Calculated properties

bare β-Si3N4(0001), surface Si atom (bonded to 3 N, and to F of the adsorbate; 0.3 Å below the adsorbate-free surface's top heavy atom; one of 3 alike) beside the adsorbed product of the step WF5* → WF4* + F* (earlier: WF6 dissociates at its bond to F), coverage 0.67 per nm² | r2SCAN ΔSCF on r2SCAN+rVV10 geometries (remark: its lab check passed, but had no case like this; the surface is metastable, as it has a lower form; the product may have lower forms) | Si 2p3/2 binding energy (referenced to the vacuum level of the adsorbate-free surface, calibrated to one measured line): 108.10 eV | Si 2p3/2 binding energy shift relative to the substrate peak: 1.29 eV | Si 2p3/2 initial-state shift vs. the substrate line: 1.09 eV | Si 2p3/2 core-level shift from the substrate line (final-state part only): 0.20 eV
Si(111), with one F on each top Si atom, surface Si atom (bonded to F and 3 Si, and to N of the adsorbate; 1.3 Å below the adsorbate-free surface's top heavy atom) beside intact adsorbed pyridine, coverage 0.87 per nm² | r2SCAN ΔSCF on r2SCAN+rVV10 geometries (remark: an idealized termination) | Si 2p3/2 binding energy (referenced to the vacuum level of the adsorbate-free surface, calibrated to one measured line): 107.33 eV | Si 2p3/2 binding energy shift relative to the substrate peak: 1.34 eV | Si 2p3/2 initial-state shift vs. the substrate line: 1.01 eV | Si 2p3/2 core-level shift from the substrate line (final-state part only): 0.33 eV